Computed values

Task: estimate the HSE06 hybrid DFT result for a neutral vacancy on the zirconium sublattice (V_Zr) (next to 4 S and 2 Se) in a sheet of Zr₃S₂Se₄ (27-atom cell) (remark: doubtful).
Answer: ionization energy 6.78 eV

Task: estimate the r2SCAN meta-GGA result for a (100)-oriented surface of K₂NaNbO₄ (I-4) (11.4 Å film).
Answer: ionization energy 5.15 eV

Task: estimate the GGA-PBEsol result for a sheet of Zr3TiS8.
Answer: ionization energy 6.21 eV

Task: estimate the r2SCAN meta-GGA result for the (11-20) surface of InSnI3 (R-3) (8.0 Å film).
Answer: ionization energy 5.55 eV

Task: estimate the r²SCAN+D3(BJ)-ATM result for a (010)-oriented surface of Sr₂PdO₄ (Pbam) (9.8 Å film).
Answer: ionization energy 3.98 eV

Q: What does HSE06 hybrid DFT give for a (100)-oriented surface of BeHgZn₃Te₅ (Imm2) (8.5 Å film)?
A: The ionization energy is 5.44 eV.

Q: What does optPBE-vdW give for the (100) surface of ThNCl (P4/nmm) (12.1 Å film)?
A: The ionization energy is 4.83 eV.

Q: What does r²SCAN+D3(BJ) give for a two-dimensional structure of Sb₂S₂Te (R3m) (2 layers) (remark: doubtful)?
A: The ionization energy is 4.38 eV.

Q: What does r2SCAN meta-GGA give for a (11-20)-oriented surface of ordered GeS₀.₂Se₀.₆Te₀.₂ (R3m) (7.9 Å film)?
A: The ionization energy is 5.08 eV.

Task: estimate the rVV10 result for a sheet of RhPoBr (C2/m) (3 layers).
Answer: ionization energy 4.96 eV

Task: estimate the HSE06 hybrid DFT result for a (11-20)-oriented surface of RbLi₂SbBr₆ (R-3) (10.3 Å film).
Answer: ionization energy 7.03 eV

Q: What does r2SCAN meta-GGA give for a (100)-oriented surface of Rb₂MgCl₂Br₂ (I4/mmm) (7.5 Å film)?
A: The ionization energy is 5.87 eV.

Task: estimate the PBEsol+D3(BJ) result for a two-dimensional structure of ordered GaTe₀.₅Se₀.₅ (C2/m) (3 layers).
Answer: ionization energy 4.81 eV

Q: What does BEEF-vdW give for a (100)-oriented surface of ordered Cd₀.₆Zn₀.₄Se₀.₂Te₀.₈ (I-4m2) (6.6 Å film)?
A: The ionization energy is 5.41 eV.

Q: What does DFT-LDA give for a (110)-oriented surface of AlN (P4₂/mnm) (9.4 Å film)?
A: The ionization energy is 5.82 eV.
Measurements on AlN (P63mc) find an ionisation energy of 9.5 eV (air-exposed epitaxial film, unchanged after sputter and anneal, synchrotron ARUPS).

Task: estimate the HSE06+D3(BJ) result for a two-dimensional structure of HfZr₂S₃Te₃ (P1) (1 layer).
Answer: ionization energy 5.22 eV

Q: What does HSE06 hybrid DFT give for the (100) surface of Mg2TaN3 (Cmc21) (10.1 Å film)?
A: The ionization energy is 5.39 eV.

Q: What does HSE06 hybrid DFT give for a (010) slab of SiS₂ (about 12 Å thick, with Te for the outermost S)?
A: The ionization energy is 6.34 eV.

Q: What does HISS give for a (010)-oriented surface of SbGaS₂Te (Cc) (18.6 Å film)?
A: The ionization energy is 5.93 eV.

Task: estimate the HISS result for a (010)-oriented surface of MgCdZnSe₃ (Imm2) (6.2 Å film).
Answer: ionization energy 6.53 eV

Task: estimate the DFT-LDA result for a (010)-oriented surface of ordered BaSe₀.₅Te₀.₅ (Pmmn) (6.8 Å film).
Answer: ionization energy 4.17 eV

Task: estimate the N12-SX result for a (100) film of PtSiS (about 9 Å thick, with Te for the outermost S).
Answer: ionization energy 4.82 eV

Q: What does HSE06+D3 give for a two-dimensional structure of PdSnSe₄ (C2/m) (2 layers)?
A: The ionization energy is 6.01 eV.

Q: What does GGA-PBEsol give for a (110)-oriented surface of MoGeO₄ (I4₁md) (4.5 Å film)?
A: The ionization energy is 6.62 eV.

Task: estimate the GGA-PBEsol result for the (100) surface of BeZn3Te4 (I-42m) (14.9 Å film).
Answer: ionization energy 5.47 eV

Q: What does GGA-PBEsol give for a (100)-oriented surface of Ag₂SiS₃ (Cmc2₁) (5.7 Å film)?
A: The ionization energy is 5.66 eV.

Q: What does HSE06 hybrid DFT give for a (100)-oriented surface of ZrSnO₄ (I-4m2) (5.9 Å film)?
A: The ionization energy is 7.37 eV.

Q: What does HSE06 hybrid DFT give for the (010) surface of Mg3S2Se (Immm) (5.3 Å film)?
A: The ionization energy is 5.80 eV.

Q: What does HSE06+D3 give for a two-dimensional structure of PbMn₂I₆ (C2/m) (2 layers)?
A: The ionization energy is 6.61 eV.

Q: What does GGA-PBEsol give for a (100)-oriented surface of NiAlNO (P4/nmm) (3.5 Å film)?
A: The ionization energy is 4.86 eV.

Task: estimate the HISS+SOC result for a neutral Te vacancy (site 5 of 6) in a sheet of Bi5SbSe3Te6 (30-atom cell) (remark: doubtful).
Answer: ionization energy 5.32 eV

Task: estimate the r²SCAN+rVV10 result for a sheet of TeP2O6F2 (P-3) (2 layers).
Answer: ionization energy 7.52 eV